Simulation summary

[r²SCAN] regular O atom (as a self-trapping site) near the interface of amorphous HfO2 on amorphous SiO2, 0.6 Å into the amorphous HfO2 from interface 2, at a site bonded to 1 Hf + 1 Si, Fermi level at the VBM of amorphous HfO2 (remark: one site in one model; not checked against measurements): energy to form charge state 0 from the neutral as-built site = 0.00 eV
[r2SCAN+rVV10] 6-atom Ni cluster on bare CoSi2(111), ending in a Si-Co-Si trilayer, lowest heaped or upright form: shortest Ni-Ni bond length in the cluster = 2.27 Å, shortest adsorbate–Si(surface) distance = 2.22 Å, Q_Bader of the cluster = -1.15 e, net Hirshfeld spin moment of the cluster = 2.7 μ_B, E_adh, frozen free-cluster reference (positive = bound) = 16.60 eV
[HSE06] rhombohedral perovskite AlLaO3, aluminum vacancy, net spin 1 μB at charge -2 and 0 μB at charge -3 (remark: one charge is never the lowest (negative U); such energies were too low in their lab check): Eem^vert (e⁻ capture, initial q = -2) = 3.13 eV, vertical photoionization energy for electron emission from charge state -3 = 5.40 eV, vertical emission energy for radiative capture of a hole by the defect in charge state -3 = 0.06 eV, E_opt (vertical), hole photoionization to the valence band from charge -2 = 2.33 eV
[r2SCAN+rVV10//rev-vdW-DF2] SiH3 adsorbed on (100)-oriented CoSi with Co/Si termination after predeposition of 13.7 Si atoms/nm², 1.17 nm² cell (remark: the same calculation in rev-vdW-DF2 missed its lab check on clean surfaces; the slab's lower magnetic state isn't used): formation energy w.r.t. SiH4(g) + H2(g) = -0.79 eV, adsorption energy penalty vs. the clean surface (positive = weaker binding) = 0.66 eV
[PBEsol on r2SCAN geometries] fluorinated anatase TiO2(101), with 5.2 terminal F and 5.2 bridging F per nm², recoil ejection of F from the surface, kick along the outward normal to the F atom, which has 1 F-Ti bond to the surface and is outermost, 1.16 nm² cell at 0 K (remark: not checked against measurements): energy cost of removing a neutral fluorine atom with all atomic positions fixed = 5.87 eV
[HSE06] monoclinic HfO2 in P2_1/c, monoclinic, defect pair of the copper interstitial and a barium-for-hafnium substitution, charge 0, spin 1/2, about C1 symmetry, nucleus: O with 1 Cu at 1.90 Å, 2 Hf at 2.02 to 2.13 Å and 1 Ba at 2.46 Å, 1.9 Å from the atom with the most spin: ¹⁷O hyperfine coupling (Axx + Ayy + Azz)/3 = -40.4 MHz, anisotropic ¹⁷O hyperfine coupling constant b (A∥ = a + 2b) = -15.4 MHz, ¹⁷O CQ = -4.43 MHz, EFG asymmetry parameter η = 0.69, Voronoi spin population of the atom = 0.085 electrons, PAW-sphere s spin population of the atom = 0.005 electrons
[HISS] 4H-SiC, defect pair of a silicon vacancy and an arsenic-for-silicon substitution, on the hexagonal site of Si and the quasi-cubic site of Si, net spin 2 μB at charge +1 and 3 μB at charge 0, in a metastable form at charge +1 (remark: the same atoms are lower as another defect; may be a broken-symmetry spin state; the spin is unsure): ΔQ (+1/0) = 1.02 amu^½ Å, peak atomic displacement for the +1/0 charge-state pair = 0.14 Å
[r2SCAN on HSE06 geometries] cubic diamond (C), defect pair of a substitutional magnesium dopant and a substitutional beryllium dopant, charge +1, spin 1/2, about Cs symmetry, nucleus: C with 4 C at 1.53 to 1.55 Å, 2.37 Å from the atom with the most spin, mean of 2 alike (remark: in a test radical the isotropic part was over 25% off the all-electron value): carbon-13 contact hyperfine coupling = 22.7 MHz, anisotropic ¹³C HFC A_aniso (A∥ = A_iso + 2A_aniso) = 4.41 MHz
[HSE06 on r2SCAN geometries] a-Ga-Zn-O (cation ratio Ga:Zn = 2:1), Ga atom (bonded to 4 O at 1.81 to 1.92 Å), defect-free, quenched sample 7 (remark: such values missed their lab check; a learned potential made the glass): quadrupole interaction constant C_Q of the ⁷¹Ga nucleus = -24.3 MHz
[r²SCAN] InP, defect pair of a phosphorus vacancy and a silicon-for-indium substitution, charge +1, Cs symmetry, atom: the defect's Si, with 3 P as neighbours: largest principal self-force constant with all other atoms frozen = 11.8 eV/Å², intermediate principal value of the onsite force-constant tensor Φii (all other atoms clamped) = 11.8 eV/Å², on-site IFC (softest axis, other atoms fixed) = 4.52 eV/Å²
[harmonic transition-state theory on optB88-vdW//rev-vdW-DF2] AlClI3* → AlI3* + Cl* on D0₂₃-ZrAl3(110), Al-terminated (remark: the same calculation in rev-vdW-DF2 missed its lab check on barriers; an earlier saddle may be higher): decadic logarithm of the forward rate coefficient in s⁻¹ at 200 °C = 5.2, decadic logarithm of the forward rate coefficient in s⁻¹ at 300 °C = 6.5, decadic logarithm of the forward rate coefficient in s⁻¹ at 400 °C = 7.4, log10 of the reverse rate constant in s⁻¹ at 300 °C, per site at unit coverages = -1.9
[HSE06 on r2SCAN geometries] amorphous In-Ga oxide (In:Ga = 2:1), O atom (bonded to 4 In; 3.55 Å from the defect) at an O vacancy holding one H (charge +1; as H on metal; the missing O was bonded to 1 In and 2 Ga; nearest metals In at 1.6 Å, Ga at 1.9 Å, Ga at 3.2 Å, In at 3.2 Å and Ga at 3.3 Å) (remark: such values missed their lab check; a learned potential made the glass; includes a lasting rearrangement of the glass): ¹⁷O NMR quadrupolar coupling parameter C_Q = 1.16 MHz
[r2SCAN ΔSCF] GaN, defect pair of a nitrogen vacancy and a lithium-for-gallium substitution, charge +1, atom: Ga with 3 N at 1.86 to 1.88 Å, 2.3 Å from the defect (remark: such values missed their lab check, which had only other elements): Ga 2p binding energy shift with respect to the pristine bulk = 1.34 eV, initial-state component of the gallium 2p XPS chemical shift, referenced to the defect-free host = 1.48 eV, ΔEB(Ga 2p) due to final-state effects (vs. the pristine host) = -0.14 eV
[RPBE//rev-vdW-DF2] the reaction Ru(cymene)(tmm)* → Ru(cyclo[C(C(CH3)2)CHCHC(CH3)CHCH])(tmm)* + H* on Ru(0001) precovered with 7.5 CO per nm², 1.59 nm² cell, cymene: p-cymene, tmm: trimethylenemethane (remark: the barrier may be far too high, as the path may not begin at the reactant's lowest pose): ΔEa,app (covered − clean), with gas-phase reference states = 2.55 eV
[rev-vdW-DF2//r2SCAN+rVV10] α-cristobalite SiO2(101) surface with 4.9 single silanol groups/nm², reaction Si-O-H* + Zr(NMe2)4 → Si-O-Zr(NMe2)3* + HNMe2 (next cycle's ligand exchange; following O-H* + SiCl4 → O-SiCl3* + HCl and then O-SiCl3* + H2O → O-SiCl2(OH)* + HCl and then O-SiCl2(OH)* + H2O → O-SiCl(OH)2* + HCl and then O-SiCl(OH)2* + H2O → O-Si(OH)3* + HCl; the grafted Si is bonded to one O of the surface), 1.63 nm² cell (remark: r2SCAN+rVV10 missed its lab check on barriers; no saddle was found; the barrier from the intact adsorbed state is unknown): overall barrier Eb (biggest climb from any state to a downstream state, up to and including desorption) = 0.65 eV
[ωB97X-D3(BJ)] gaseous NbCl5(C2H4)⁺, doublet, rearranged, cation of: pentachloro(ethylene)niobium: Hirshfeld charge q(Nb) = 0.78 e, lowest net atomic charge on Cl from Hirshfeld population analysis = -0.04 e, maximum Hirshfeld partial charge among the Cl atoms = 0.03 e, Hirshfeld ρs(Nb) = 0.01, lowest Hirshfeld spin population among the chlorine atoms = 0.00, highest chlorine atomic spin population (Hirshfeld) = 0.16
[r2SCAN+rVV10] hydrogen-covered (100) face of Si0.5Ge0.5 (2×1 phase, one H bound to each dimer atom), gain peak (mostly the antisymmetric deformation of CH3 bonded to N) in the infrared difference spectrum (after less before, reacting groups only, field normal to the surface, 20 cm-1 line width) of the step Si-H* + Hf(NEtMe)4 → Si-Hf(NEtMe)3* + HNEtMe, 1.2 nm² cell (remark: one random arrangement of the alloy; the product may have lower forms): ω_harm = 1497 cm-1
[r2SCAN-D4/SMD//B3LYP-D4] aqueous oxidation of the Si-H bond of SiH-H on an edge of a ten-atom cage cut from silicon and capped with H, as on a (100) face (a cluster model of silicon) by peracetic acid with HF, 3 further explicit waters, etchant at 1 mol/L, its parts already together, one-step oxidation (remark: this method missed its lab check): Gibbs free energy of association of the separated reactants into the reactant complex at 25 °C = 25.5 kJ mol⁻¹, Gibbs free energy of activation relative to the separated reactants at 25 °C (Si–O and H–O forming, Si–H and O–O breaking, 4 H transferred) = 81.1 kJ mol⁻¹, free energy of the product complex with respect to the isolated reactants at 25 °C = -388.5 kJ mol⁻¹
[r2SCAN+rVV10] polar orthorhombic Hf0.5Zr0.5O2(111) thin film (space group Pca2_1) with platinum (111) top and bottom electrodes shorted together, 6 cation planes thick, ordered alloy, fcc Pt strained to fit the film, abrupt single-domain model, polarization counted from cubic fluorite, with La in place of all the outermost cations and 1/2 O removed for each outermost cation at its top interface, at the bottom electrode (remark: this method missed its lab check; an electrode reconstructed; includes any change in the interface's bonding): ferroelectric modulation of the electron barrier height (polarisation away from minus towards the electrode) = 0.10 eV, screening length λ_eff = 0.014 Å
[r²SCAN] amorphous 3:2:1 indium-gallium-zinc oxide, O atom (bonded to 3 In and 1 Ga; 2.76 Å from the defect) at an O vacancy holding two H (charge 0; as two H on metals; the missing O was bonded to 1 In, 1 Ga and 1 Zn; nearest metals Ga at 1.8 Å, Zn at 1.9 Å, In at 2.2 Å, Ga at 3.2 Å and Ga at 3.5 Å) (remark: such values missed their lab check; a learned potential made the glass): ¹⁷O NMR quadrupolar coupling parameter C_Q = 2.01 MHz, EFG asymmetry parameter η = 0.73
[B2GP-PLYP-D3(BJ)//ωB97X-D3(BJ)] gaseous Cr(CO)5, name: pentacarbonylchromium (remark: this method's mean absolute error is over its lab check's limit; spin-contaminated): adiabatic EA = 1.79 eV
[HSE06] In_i near the a-HfO2/a-In3GaZn2O8 interface, 1.0 Å into the amorphous HfO2 from interface 1, bonded to 4 O at charge +3, bonded to 1 In + 3 O at charge +1 (remark: one site in one model; shallow levels aren't counted; includes a wider rearrangement of the stack): thermodynamically stable charge state with EF at the valence band maximum of amorphous In3GaZn2O8 = 3 e, stable charge state with the Fermi level at the conduction band minimum of a-In3GaZn2O8 = 1 e
[LAK on r2SCAN geometries] amorphous Ga-Zn oxide (Ga:Zn = 1:1), Zn atom (bonded to 4 O; to 5 O without the defect; 1.90 Å from the defect) at an O vacancy (charge 0; the missing O was bonded to 1 Ga and 2 Zn; nearest metals Zn at 1.4 Å, Ga at 1.7 Å, Zn at 1.9 Å, Ga at 3.1 Å and Ga at 3.4 Å) (remark: such values missed their lab check; a learned potential made the glass): ⁶⁷Zn quadrupolar coupling constant C_Q = -10.9 MHz
[RPBE on r2SCAN geometries] hexagonal Ti5Si3 in P6_3/mcm, hexagonal, magnesium-for-silicon substitution, rich limits set by the pure elements or spontaneous vacancies, ignoring other compounds (remark: not checked against measurements): solution energy of Mg under Ti-rich conditions, relative to bulk Mg = 1.39 eV, solution energy of Mg under Si-rich conditions, relative to bulk Mg = 3.40 eV